DFT results

Calculations on a Sb_Nb center in NbC (Fm-3m, cubic) with r2SCAN yield a Bader charge on Sb of 1.78 e, a μ(Sb) of 0 μB, a trace of the relaxation volume tensor of 4.8 Å³ and a closest Sb-C contact of 2.25 angstrom.